Calculated properties

formula & symmetry & system & theory & E_form of ionized La at the CBM [eV] \\
\hline
antiperovskite Sr3SnO & Pm-3m & La on Sr's site & derived from HSE06, and from a hydrogen-like model (on r2SCAN+rVV10's band mass), and from the study of a defect (r2SCAN+rVV10, against HSE06's band edges) & 0.13 \\